c-Ge (Fd-3m) at a substitutional B doping level of 3.4×10²⁰ cm⁻³ (atomic fraction 0.781%), neutral dopants on a regular lattice, r2SCAN cell of the dopant-free crystal, SOC off, L valley used for the CBM by LAK on r²SCAN geometries (remark: not checked against measurements) => conduction band energy at the Γ point with respect to the CBM in the pristine host 0.032 eV, shift of the Γ-point conduction band valley relative to EC after doping -0.006 eV, height of the valley at 0.81 of the Γ-to-X distance above the bottom of the conduction band in the pure host 0.300 eV, shift in CB valley position relative to EC after doping, at 0.81 of the distance from the zone center to X 0.009 eV
c-Ge (Fd-3m) at a substitutional Ga doping level of 8.1×10²⁰ cm⁻³ (atomic fraction 1.85%), neutral dopants on a regular lattice, r2SCAN cell of the dopant-free crystal, SOC off, L valley used for the CBM by LAK on r²SCAN geometries (remark: not checked against measurements) => conduction band energy at the Γ point with respect to the CBM in the pristine host 0.032 eV, shift of the Γ-point conduction band valley relative to EC after doping 0.011 eV, height of the valley at 0.81 of the Γ-to-X distance above the bottom of the conduction band in the pure host 0.301 eV, shift in CB valley position relative to EC after doping, at 0.81 of the distance from the zone center to X -0.004 eV
c-Ge (Fd-3m) at a substitutional Sn doping level of 8.1×10²⁰ cm⁻³ (atomic fraction 1.85%), neutral dopants on a regular lattice, r2SCAN cell of the dopant-free crystal, SOC off, L valley used for the CBM by DFT (r2SCAN) (remark: not checked against measurements) => conduction band energy at the Γ point with respect to the CBM in the pristine host -0.062 eV, shift of the Γ-point conduction band valley relative to EC after doping -0.011 eV, height of the valley at 0.81 of the Γ-to-X distance above the bottom of the conduction band in the pure host 0.346 eV, shift in CB valley position relative to EC after doping, at 0.81 of the distance from the zone center to X -0.023 eV
Ge (Fd-3m) with Te on 1.85% of the Ge sites (8.1×10²⁰ cm⁻³), periodic array of neutral dopants, at the undoped r2SCAN lattice, no spin-orbit coupling, conduction band edge taken at L by HSE06 on r²SCAN geometries (remark: not checked against measurements) => conduction band energy at the Γ point with respect to the CBM in the pristine host -0.035 eV, shift of the Γ-point conduction band valley relative to EC after doping 0.170 eV, height of the valley at 0.81 of the Γ-to-X distance above the bottom of the conduction band in the pure host 0.318 eV, shift in CB valley position relative to EC after doping, at 0.81 of the distance from the zone center to X 0.082 eV
Ge (Fd-3m) with Bi on 0.781% of the Ge sites (3.4×10²⁰ cm⁻³), periodic array of neutral dopants, at the undoped r2SCAN lattice, no spin-orbit coupling, conduction band edge taken at L by TASK on r²SCAN geometries (remark: not checked against measurements) => conduction band energy at the Γ point with respect to the CBM in the pristine host -0.077 eV, shift of the Γ-point conduction band valley relative to EC after doping 0.016 eV, height of the valley at 0.81 of the Γ-to-X distance above the bottom of the conduction band in the pure host 0.439 eV, shift in CB valley position relative to EC after doping, at 0.81 of the distance from the zone center to X -0.008 eV
c-Ge (Fd-3m) at a substitutional Sb doping level of 2.0×10²⁰ cm⁻³ (atomic fraction 0.463%), neutral dopants on a regular lattice, r2SCAN cell of the dopant-free crystal, SOC off, L valley used for the CBM by LAK on r²SCAN geometries (remark: not checked against measurements) => conduction band energy at the Γ point with respect to the CBM in the pristine host 0.032 eV, shift of the Γ-point conduction band valley relative to EC after doping 0.006 eV, height of the valley at 0.81 of the Γ-to-X distance above the bottom of the conduction band in the pure host 0.301 eV, shift in CB valley position relative to EC after doping, at 0.81 of the distance from the zone center to X -0.006 eV
Ge (Fd-3m) with As on 0.463% of the Ge sites (2.0×10²⁰ cm⁻³), periodic array of neutral dopants, at the undoped r2SCAN lattice, no spin-orbit coupling, conduction band edge taken at L by LAK on r²SCAN geometries (remark: not checked against measurements) => conduction band energy at the Γ point with respect to the CBM in the pristine host 0.032 eV, shift of the Γ-point conduction band valley relative to EC after doping -0.071 eV, height of the valley at 0.81 of the Γ-to-X distance above the bottom of the conduction band in the pure host 0.301 eV, shift in CB valley position relative to EC after doping, at 0.81 of the distance from the zone center to X 0.003 eV
Sb-substituted Ge (Fd-3m, dopant site fraction 3.12%, dopant density 1.4×10²¹ cm⁻³), neutral dopants on a regular lattice, r2SCAN cell of the dopant-free crystal, SOC off, L valley used for the CBM by HSE06 on r²SCAN geometries (remark: not checked against measurements) => conduction band energy at the Γ point with respect to the CBM in the pristine host -0.047 eV, shift of the Γ-point conduction band valley relative to EC after doping 0.037 eV, height of the valley at 0.81 of the Γ-to-X distance above the bottom of the conduction band in the pure host 0.323 eV, shift in CB valley position relative to EC after doping, at 0.81 of the distance from the zone center to X -0.053 eV